DFT-r2SCAN predicts that the (110) face of Sc₅Pt₄Ga [#123] (4.6 Å thick layer) has a work function φ of 3.67 eV.

HISS+SOC gives the (100) face of PtPb₂ [#140] (7.0 Å thick layer) a work function φ of 3.72 eV.

BEEF-vdW gives a film, in (11-20) orientation, of BaAg₂Al (~11 Å thick, indexed on the ordered crystal's axes) a work function φ of 3.48 eV.

DFT (LDA) predicts that the (110) face of Fe₃PtNi₂ [#123] (5.5 Å thick layer) has a work function φ of 4.75 eV.

DFT-HSE06 gives the (101) face of Pt₄AgCu₅ [#123] (8.1 Å thick layer) a work function φ of 4.74 eV.

r²SCAN+SOC gives the (110) surface of SrAu2Ge2 [P4/nmm] (6.7 Å film) a work function φ of 3.96 eV.

rVV10 predicts that an isolated sheet of LaGeI [#164] (2-layer) (remark: doubtful) has a work function φ of 4.19 eV.

WC predicts that the (0001) face of trigonal Te (7.9 Å thick layer) has a work function φ of 5.03 eV. Experimentally, Te (A8, P3121) has a work function of 4.76 eV (photoelectric).

DFT-HSE06 gives the (11-20) face of Sc₂SnN [#194] (4.9 Å thick layer) a work function φ of 2.88 eV.

MS-PBEl gives the (110) surface of CaYPt2 [P4/mmm] (12.2 Å film) a work function φ of 3.02 eV.

DFT (LDA) gives the (110) face of Hf₃RuPd₂ [#123] (4.5 Å thick layer) a work function φ of 3.65 eV.

DFT-HSE06 gives the (0001) face of CaIrO₃ [#148] (14.5 Å thick layer) a work function φ of 5.17 eV.